Crystal & Space group & System & Method & Remark & Result \\
\hline
Ni5S (nickel sulfide) & P-1 & in the Pd5S lattice & mBEEF & doubtful: the cells may differ in a second way, such as a distortion that only some of them made, so their differences needn't come from the stated change & density of states within about 0.2 eV of the Fermi energy 0.672 states/eV per atom; near-EF spin polarization -61.27 %; largest local magnetic moment (spin contribution) 1.080 Bohr magnetons \\
Ta2HfVC3 (tantalum hafnium vanadium carbide) & Cm & - & r²SCAN & - & density of states within about 0.2 eV of the Fermi energy 0.413 states/eV per atom \\
intermetallic Pd2CuSn & Fm-3m & P = 4 GPa & rSCAN & - & density of states within about 0.2 eV of the Fermi energy 0.356 states/eV per atom; mean magnitude of the group velocity on the Fermi surface 9.848 10⁵ m/s \\
intermetallic Ti2VNi3 & R-3m & in the Zr2VNi3 lattice & WC & - & density of states within about 0.2 eV of the Fermi energy 1.527 states/eV per atom \\
intermetallic Ca2Ni4AgBi3 & P-4m2 & in the Ca2Ni4AgSb3 lattice & r²SCAN & doubtful & density of states within about 0.2 eV of the Fermi energy 0.493 states/eV per atom \\
Mg2AlSi2 (magnesium aluminum silicide) & Immm & - & LDA (VWN) & - & density of states within about 0.2 eV of the Fermi energy 0.356 states/eV per atom \\
CoNi2Ge (cobalt nickel germanide) & P4/mmm & - & v2-sregTM & - & density of states within about 0.2 eV of the Fermi energy 0.457 states/eV per atom; mean magnitude of the group velocity on the Fermi surface 2.021 10⁵ m/s; near-EF spin polarization -48.12 %; largest local magnetic moment (spin contribution) 0.776 Bohr magnetons \\
ScZrP2 (scandium zirconium phosphide) & R-3m & - & SG4 & - & density of states within about 0.2 eV of the Fermi energy 0.375 states/eV per atom; mean magnitude of the group velocity on the Fermi surface 6.320 10⁵ m/s \\